Calculated properties

Si(110) surface with all other sites capped by H, band of the bend of SiH bonded to Ge (mixed with the bend of H bonded to two Si; one mode per cell) at the reacting site after the step SiH2Cl* → SiH* + HCl(g) (at two bonded surface atoms (Ge-SiH2Cl and Ge-H)), lateral cell size 1.3 nm² | rev-vdW-DF2 (remark: the product may have lower forms) | harmonic vibrational frequency 597 cm-1
amorphous InGaZnO_x (In/Ga/Zn molar ratio 3/1/2), Zn atom (bonded to 5 O; to 3 O without the defect; 2.31 Å from the defect) at interstitial H (charge +1; as a hydroxyl; nearest metals Zn at 2.3 Å, Zn at 2.3 Å, In at 2.6 Å, In at 2.9 Å and In at 3.0 Å) | r2SCAN (remark: such values missed their lab check; a learned potential made the glass) | zinc-67 quadrupolar coupling C_Q 31.1 MHz | quadrupolar asymmetry 0.89
O-vacancy defect in a-In-Ga-Zn-O of metal composition In:Ga:Zn = 1:1:2 (atomic), averaged across samples | HISS + transition-state theory with r2SCAN prefactors (remark: a learned potential made the glass; not checked against measurements) | activation energy of the defect diffusion coefficient, charge +2, 100–400 °C 1.47 eV
α-quartz SiO2 in No. 154, N_O-C_Si complex, charge state -1 | r2SCAN (remark: such values missed their lab check) | initial-state O 1s core-level binding energy shift relative to the pristine crystal for an atom 3.4 Å from the defect center -1.15 eV | initial-state O 1s core-level binding energy shift relative to the pristine crystal for an atom 3.5 Å from the defect center -0.87 eV | initial-state O 1s core-level binding energy shift relative to the pristine crystal for an atom 3.6 Å from the defect center -0.76 eV | initial-state O 1s core-level binding energy shift relative to the pristine crystal for an atom 3.8 Å from the defect center -0.75 eV
Cu2O(100) with 5.6 bridging OH per 100 Å² (model for the native oxide on copper), reaction Mo(CO)6 → Mo(CO)5* + CO, lateral cell area: 1.43 nm² | optB88-vdW//r2SCAN+rVV10 (remark: r2SCAN+rVV10 missed its lab check on barriers) | activation barrier from the adsorbed state 1.04 eV | TS energy relative to separated reactants 0.47 eV
fluorite-type Sn2Pt | r2SCAN + Boltzmann transport with electron-phonon scattering (remark: this method missed its lab check) | phonon-limited electrical resistivity at 295 K 11.6 μΩ cm | phonon-limited electron mean free path at 295 K, calculated as ρλ divided by the phonon-limited resistivity 12.6 nm
indium gallium oxide (amorphous, 1 In per 5 Ga), In atom (bonded to 5 O; 3.73 Å from the defect) at an O vacancy (charge +2; the missing O was bonded to 1 In and 3 Ga; nearest metals In at 2.0 Å, Ga at 2.2 Å, Ga at 2.4 Å, Ga at 2.8 Å and Ga at 3.3 Å) | r2SCAN (remark: such values missed their lab check, which had only other elements; a learned potential made the glass; includes a lasting rearrangement of the glass) | ¹¹⁵In nuclear quadrupole coupling constant (C_Q) 141 MHz | quadrupolar asymmetry 0.68
the aqueous oxidation of the Si-Sn bond of SiH2(OH)-SnH3 (a cluster model of SiGeSn) by peracetic acid, 3 further explicit waters, etchant at 1 mol/L, multistep oxidation | ωB97M-V/SMD//B3LYP-D4 (remark: this method missed its lab check; the change with temperature is unreliable) | Gibbs energy of activation at 80 °C taken as the largest increase from the reactants or any preceding minimum 83.8 kJ mol⁻¹ | log10 of the per-bond transition state theory rate in s⁻¹ at 80 °C in 1 M etchant 0.5
gas-phase reaction SiMe3(NHiPr) → SiMe3 + NHiPr | a collision-limit estimate on r2SCAN-D4//PBE0-D3(BJ) (remark: not checked against measurements) | log10 of an upper bound on the high-pressure rate constant in s⁻¹ at 200 °C -24.0 | log10 of an upper bound on the high-pressure rate constant in s⁻¹ at 300 °C -16.4 | log10 of an upper bound on the high-pressure rate constant in s⁻¹ at 400 °C -11.0
an N dangling bond (backed by two Ga and one Al) near the interface of Si3N4 on the polar faces of Al0.25Ga0.75N, 0.8 Å into the Al0.25Ga0.75N from interface 2, the N face, (000-1), of Al0.25Ga0.75N against Si3N4, total charge 0, reaction: N• + H2 → N-H + H | r2SCAN+rVV10 (remark: one path at one site in one model; the released atom ends up bonded, not free; more than one step, with one saddle converged; not checked against measurements) | ΔETS vs. DB⁰ + H2(g) 0.34 eV
gaseous Hf(NHSi(OSiH3)3)Cl3 | ωB97X-D3(BJ) | electric dipole moment 3.83 D
the reaction Al(CH3)F2* → Al(CH3)F* + F* on Al-terminated γ-TiAl(110) | rev-vdW-DF2 (remark: this method puts whole depositions too far uphill) | energy of reaction with all species adsorbed separately 0.43 eV
NbC in Fm-3m, Al migration by the vacancy mechanism, on C's site, paired with a vacancy of C | r2SCAN | Bader atomic charge of aluminum in the transition-state configuration 0.79 e | local magnetic moment on Al in the transition state 0.0 Bohr magnetons | relaxation volume at the saddle point 15.9 Å^3 | minimum Al-C distance at the transition state 1.94 Å | minimum Al-Nb distance at the transition state 2.42 Å
CoSi2 in No. 225, freestanding 0.75-nm-thick (110)-oriented thin film, 4 atomic planes, ordered array of 5 O adatoms per nm² on the upper surface, at 300 K, current flow in the [1-10] direction, resolved by projecting onto atom-centered spheres | r2SCAN | proportion of the total ballistic conductance G_bal in the oxygen adlayer 2.2 % | proportion of the total ballistic conductance G_bal on the Co and Si atoms of plane 1 from the top 28.4 % | proportion of the total ballistic conductance G_bal on the Co and Si atoms of plane 2 from the top 24.1 % | proportion of the total ballistic conductance G_bal on the Co and Si atoms of plane 3 from the top 18.9 % | proportion of the total ballistic conductance G_bal on the Co and Si atoms of plane 4 from the top 26.4 %
rutile TiO2 with 1 Al for Ti and 1 F for O in 8 formula units, lowest arrangement found, (110) film clamped to the lattice of SnO2, space group P1 | r2SCAN+rVV10 (remark: not checked against measurements) | strain energy with respect to the stress-free structure 304.2 meV per formula unit | ⟨σ∥⟩ (tension positive) 18.0 GPa | strain applied to the film plane via the basal-plane lattice parameter (tension positive) 3.86 % | in-plane strain ε∥ applied via c (> 0 for tension) 8.76 %
monolayer SnS in the SnS-type structure, at +4% strain along the zigzag axis with the other axis held, in a form with no polar shift, on the polar form's lattice | LDA (remark: not checked against measurements; the polar form is unstable) | total energy minus that of the polar form 2.56 meV per 4-atom cell
4H-SiC, Cr_Si defect, at a cubic (k) Si lattice site, total spin moment 2 μB in the 0 charge state and 3 μB in the -1 charge state | HSE06 (remark: such values missed their lab check) | energy released on relaxing charge state 0 from the equilibrium geometry of charge state -1 to its own 0.40 eV | HR factor, q = 0, starting at the q = -1 geometry 5.2 | energy of the effective phonon mode at charge 0, 1D configuration coordinate for the 0/-1 transition 70 meV | energy released on relaxing charge state -1 from the equilibrium geometry of charge state 0 to its own 0.40 eV | HR factor, q = -1, starting at the q = 0 geometry 5.3 | energy of the effective phonon mode at charge -1, 1D configuration coordinate for the 0/-1 transition 68 meV
NH3-facilitated water attack on cluster-modeled SiO2 (Si(OH)F2-OSiH3) with Si-O bond rupture in an aqueous medium, 3 additional explicit water molecules, 1 M etchant, associative mechanism | ωB97M-V/SMD//B3LYP-D4 (remark: this method missed its lab check) | ΔE_elec of the reactant complex vs. separated reactants -69.8 kJ mol⁻¹ | Eel(TS1) − Eel(separated reactants) for Si–O bond formation with H transfer -34.9 kJ mol⁻¹ | Eel(adduct intermediate) − Eel(separated reactants) -102.6 kJ mol⁻¹ | electronic energy of the second transition state (Si–O bond breaking) with respect to the isolated reactants -33.0 kJ mol⁻¹ | electronic energy of the post-reactive complex measured from the reactants at infinite separation -62.2 kJ mol⁻¹
beta-Si3N4 in No. 176, Ti_i defect, spin-polarized, total moment 3 μB at charge state +1 and 2 μB at charge state 0 | r2SCAN (remark: one charge is never the lowest (negative U); this method missed its lab check) | trap level Et − Ev (0/1+) 4.28 eV | trap depth Ec − Et (0/1+) 0.70 eV
phenol adsorbed on hydroxylated α-Al2O3(0001), with 15.3 bridging OH per nm², not dissociated, surface concentration 0.73E14 cm-2 | r2SCAN+rVV10 | minimum H···O distance of the O–H···O hydrogen bonds donated by the adsorbate 1.57 Å | largest adsorption-induced change in O-H bond length 0.055 Å
Al3Ru2 in No. 139, disorder due to antisite defects, long-range atomic order 0.50, ordered limit 1, random limit 0 | r2SCAN on PBEsol geometries (remark: run without spin, though such a defect may be magnetic; a cell changed shape, which a film might not allow) | rough proportion of the projected density of states (PDOS) at the Fermi energy due to aluminum 5 % | rough proportion of the projected density of states (PDOS) at the Fermi energy due to ruthenium 95 %
CH3O adsorbed on the Ru(10-15) surface | optB88-vdW//rev-vdW-DF2 (remark: the same calculation in rev-vdW-DF2 missed its lab check) | formation energy (gas-phase references: CH4, H2O, H2) -0.11 eV
Os in No. 194, free-standing [0001] nanowire (d = 0.64 nm), periodic cell containing 10 atoms | PBEsol on rescaled r2SCAN geometries (remark: functionals differ widely on its moments) | largest local magnetic moment on any atom 0.09 Bohr magnetons | minimum local magnetic moment (negative if antiparallel to the largest) -0.09 Bohr magnetons | net total of the atom-resolved magnetic moments (10-atom cell) 0.00 Bohr magnetons
amorphous InGaZnO_x (In/Ga/Zn molar ratio 5/1/6), O atom (bonded to 1 Ga and 3 Zn; 3.61 Å from the defect) at interstitial H (charge -1; as a hydroxyl; nearest metals Zn at 2.3 Å, Zn at 2.4 Å, Zn at 2.8 Å, Zn at 2.8 Å and In at 2.8 Å) | r2SCAN (remark: not checked against measurements; a learned potential made the glass; it may ionize in a larger cell; metals trap two of the electrons, and in HSE06 such forms are almost never as stable as charge +1; includes a lasting rearrangement of the glass; without the cell's charged background, about 0.2 eV higher per unit of positive charge; with the core hole its sign may differ) | O 1s XPS binding energy shift (initial-state approximation) referenced to the mean of all O sites in the defect-free film 0.55 eV | initial-state O 1s core-level shift (CLS) from the same atom's binding energy in the pristine structure -0.33 eV